First-principles data

Pd2GeSi in Pmc21, #26
functional: PET-OMat-S (machine-learned potential)
volume: 15.9 Å³ per atom

Hf2ZrTaSe8, sheet, +0.5% uniaxial strain in its plane, at right angles to a shortest lattice vector
functional: PBEsol
lattice constant a: 3.632 Å
lattice constant b: 12.68 Å
mean distance to the nearest neighbour: 2.623 Å
height between the outermost atoms: 3.229 Å
shortest distance from Ta to its first shell of neighbours: 2.591 Å
longest distance from Ta to its first shell of neighbours: 2.601 Å

SnSiO4 in P2, #3
functional: PBEsol
density: 3.942 g/cm³
mean distance to the nearest neighbour: 1.720 Å
lattice constant a: 5.754 Å
lattice constant b: 4.988 Å
lattice constant c: 9.283 Å
β of the conventional cell: 91.56 °

BeF2 in Fm-3m, #225
functional: revPBE
calculated band gap: 6.56 eV

LaAsP2 in C2/m, #12, -1.5% biaxial strain parallel to (010)
functional: PBE
density of states within about 0.2 eV of the Fermi level: 0.389 states/eV per atom
energy relative to the unstrained cell: 3.987 meV/atom
mean in-plane stress, positive in tension: -1.974 GPa

CdSiN2 in R3m, #160
functional: PBE+D3(BJ)
shear modulus (Hill average): 60.57 GPa
Young's modulus (Hill average): 159.7 GPa
elastic constant C11: 217.0 GPa
elastic constant C12: 94.16 GPa
elastic constant C13: 90.45 GPa
elastic constant C33: 362.7 GPa

GaAlB2N4 in Cm, #8, uniaxial strain ε = +3% along [001]
functional: MACE-MPA-0 (machine-learned potential)
energy relative to the unstrained cell: 8.823 meV/atom
uniaxial stress, positive in tension: 11.28 GPa

TiMoCN in Cm, -3.6% biaxial strain in the (001) plane, other dimensions held
functional: PBEsol
mean distance to the nearest neighbour: 1.981 Å
shortest distance from C to its first shell of neighbours: 1.951 Å
longest distance from C to its first shell of neighbours: 2.089 Å

Mg2VMn2O8 in Pmn21
functional: PBE+U
net moment: 0.54 μB per atom

MnS2 in Pa-3, #205, uniaxial strain ε = -0.75% along [111]
functional: MACE-MPA-0 (machine-learned potential)
energy relative to the unstrained cell: 0.441 meV/atom
uniaxial stress, positive in tension: -1.372 GPa

PdPt3SiGe3 in Pm, #6, fixed PdNi3SiGe3 cell
functional: PBEsol
density of states within about 0.2 eV of the Fermi level: 0.207 states/eV per atom

Nb5CrRu10B4 in P4/m, #83
functional: PBE
lattice constant a: 9.403 Å
lattice constant c: 2.988 Å

β-FeB, +1.6% biaxial strain parallel to (001)
functional: BLYP
net moment: 0.57 μB per atom
observed: unstrained FeB (Pnma): saturation moment per atom = 0.56 μB (extrapolated to 0 K)

Sr2HfZrO6 in P4/mmm, #123
functional: PBEsol
remark: doubtful
hole mass (harmonic mean over directions): 1.225 m_e

Cr2CN in P-6m2, -1.2% biaxial strain in the (10-10) plane
functional: PET-OMat-S (machine-learned potential)
volume: 8.0 Å³ per atom

SnSi2O6 in C2, #5
functional: WC
calculated band gap: 3.21 eV